Simulation summary

KSc<sub>2</sub>InTe<sub>4</sub> (P2/m, #10)
functional: HSE
theoretical band gap: 0.70 eV

aluminum titanate (Al<sub>2</sub>TiO<sub>5</sub>) (P-1, #2)
functional: r2SCAN+rVV10
theoretical band gap: 3.81 eV

ordered Na<sub>1.5</sub>Li<sub>0.5</sub>SnO<sub>3</sub> (C2/m, #12)
functional: r2SCANh
theoretical band gap: 4.56 eV

ordered K<sub>0.5</sub>Na<sub>0.5</sub>BF<sub>4</sub> (R32, #155)
functional: DD-RSH-CAM
theoretical band gap: 15.74 eV

V2F9 (P1)
functional: r2SCANh
theoretical band gap: 0.91 eV

W<sub>3</sub>TeSe<sub>2</sub>S<sub>3</sub> (Cmc2<sub>1</sub>, #36)
functional: r2SCAN+rVV10
theoretical band gap: 1.06 eV

LiNiN (P2<sub>1</sub>/c, #14)
functional: HSE
theoretical band gap: 1.47 eV

Ra<sub>2</sub>BaTeS<sub>2</sub> (P-3m1, #164)
functional: r2SCAN+rVV10
theoretical band gap: 1.96 eV